{"formula": "SrB4O7", "sg": "P41212", "experiment": "SrB4O7 (orthorhombic, Pmn21): formation enthalpy -3332.6 kJ/mol, or -2.8783 eV/atom (298 K)", "xc": "HSE", "formation enthalpy [eV/atom]": -2.72}